crystal  symmetry  functional  remark  result
GeSi4C5  P3m1  PET-OMAD-S (machine-learned potential)  without LO-TO splitting  highest phonon wavenumber at q = 0 (without LO–TO splitting) 893 1/cm
Nb2W3  No. 139  DFT (PBEsol)  -  ρ 15.01 g cm⁻³; nearest-neighbor distance averaged over all atoms 2.755 Å; cell parameter a 3.188 Å; c-axis lattice parameter 16.05 Å; average distance from the Nb site to its 8 nearest neighbors 2.789 Å